{"formula": "Pt₂Cu₃Au₃", "sg": "No. 6", "case": "Pm order with 33% unlike pairs", "xc": "EAM (force field)", "mean atomic volume [Å^3/atom]": 14.6}
{"formula": "Zr2FeIr2CoAl2", "sg": "P-4m2", "case": "+1% uniaxial strain along [001]", "xc": "DFT-r2SCAN", "mean atomic volume [Å^3/atom]": 15.0}
{"formula": "In₃Ga₃P₂Sb₃As", "sg": "No. 1", "xc": "DFT-r2SCAN", "mean atomic volume [Å^3/atom]": 27.6}
{"formula": "BeZn₆Se₇", "sg": "No. 160", "xc": "DFT-HSE06", "mean atomic volume [Å^3/atom]": 22.3}
{"formula": "Ni₁₂AlBi₃", "sg": "No. 123", "xc": "SevenNet-0 (machine-learned potential)", "mean atomic volume [Å^3/atom]": 13.3}
{"formula": "CuPbF6", "sg": "P-3", "xc": "SevenNet-0 (machine-learned potential)", "mean atomic volume [Å^3/atom]": 15.9}
{"formula": "Nb2MnIr3", "sg": "Cmmm", "case": "spins parallel", "xc": "DFT-PBEsol", "mean atomic volume [Å^3/atom]": 14.5}
{"formula": "Nb₃AlN₂", "sg": "No. 194", "case": "-3% biaxial strain in the (0001) plane", "xc": "SevenNet-0 (machine-learned potential)", "mean atomic volume [Å^3/atom]": 13.1}